Simulation summary

| crystal | symmetry | method | remark | formation enthalpy [eV/atom] |
|---|---|---|---|---|
| Mo3 Si8 W1 | #71 | LDA | doubtful: it includes the strain energy of another functional's geometry | -0.56 |
| Co2 Ni2 Pt1 | #166 | GGA-PBE | doubtful: it includes the strain energy of another functional's geometry | 0.06 |